First-principles data

| Compound | Symmetry | System | Functional | Remark | Result |
|---|---|---|---|---|---|
| rhombohedral BiLi$_6$Sb | R-3m | neutral $\mathrm{V_{Li}}$ (next to 1 Bi, 10 Li and 3 Sb), in-plane biaxial strain of -0.5%, (0001) orientation (pseudocubic {111}), 32-atom simulation cell | B3LYP | - | calculated energy of the lowest unoccupied state relative to the highest occupied state 0.000 eV |
| hexagonal ordered W$_{0.5}$Mo$_{0.5}$SeTe | P-6m2 | neutral $\mathrm{Se_{W}}$, supercell of 24 atoms | HSE06 hybrid DFT | doubtful: the step to a band edge, which was taken from another method's bands, may not hold here | calculated energy of the lowest unoccupied state relative to the highest occupied state 0.000 eV |
| trigonal BGe$_2$Ta | P3m1 | $\mathrm{Ga_{Ge}}$ (7-fold site), substituted fraction x = 1/18 | LAK | - | calculated energy of the lowest unoccupied state relative to the highest occupied state 0.000 eV |
| rhombohedral ordered YSc$_{0.5}$Ga$_{0.5}$N$_2$ | R-3m | $\mathrm{Ca_{Y}}$, 25% Ca substitution | vdW-DF-C09 | - | calculated energy of the lowest unoccupied state relative to the highest occupied state 0.000 eV |
| trigonal CdO$_6$Zn$_5$ | P3m1 | neutral $\mathrm{V_{O}}$ (site 5 of 6), supercell of 36 atoms | DFT (PBE) | - | calculated energy of the lowest unoccupied state relative to the highest occupied state 0.133 eV |
| hexagonal CdO$_3$Zn$_2$ | P6$_3$mc | neutral $\mathrm{V_{Zn}}$ (site 2 of 2), supercell of 36 atoms | DFT (PBEsol) | doubtful: the moment doesn't fit the electron count, so bands are partly filled on this k-mesh | calculated energy of the lowest unoccupied state relative to the highest occupied state 0.000 eV |
| monoclinic As$_2$Ga$_2$InSb | Cm | neutral $\mathrm{In_{Sb}}$, -1% biaxial epitaxial strain on (001) (ordered-phase indexing), 30-atom simulation cell | DFT (PBE) | doubtful: the k-points may have missed a band edge, or a crossing of bands | calculated energy of the lowest unoccupied state relative to the highest occupied state 0.056 eV |
| rhombohedral AlFeLa$_2$O$_6$ | R-3 | neutral $\mathrm{V_{Al}}$, supercell of 40 atoms | B3LYP | not the ground state | calculated energy of the lowest unoccupied state relative to the highest occupied state 2.717 eV; net spin magnetisation per cell 7 μB; largest local magnetic moment (spin contribution) 1.677 μB |
| trigonal Bi$_5$SbSe$_6$ | P3m1 | - | r2SCAN meta-GGA | - | calculated energy of the lowest unoccupied state relative to the highest occupied state 0.000 eV |
| trigonal ordered W$_{0.75}$Mo$_{0.25}$Se$_{1.75}$Te$_{0.25}$ | P3m1 | neutral $\mathrm{Mo_{Se}}$ (site 5 of 7), supercell of 36 atoms | DFT (PBE) | - | calculated energy of the lowest unoccupied state relative to the highest occupied state 0.000 eV |
| monoclinic ordered Sn$_{0.375}$Si$_{0.125}$Ge$_{0.5}$ | Cm | -0.5% biaxial strain in the (11-20) plane, indexed on the ordered cell | DFT (PBE) | - | calculated energy of the lowest unoccupied state relative to the highest occupied state 0.000 eV |
| B20 CoSi | P213 | neutral Co-on-Si antisite, 32-atom cell | DFT (PBE) | doubtful: the moment doesn't fit the electron count, so bands are partly filled on this k-mesh | calculated energy of the lowest unoccupied state relative to the highest occupied state 0.000 eV |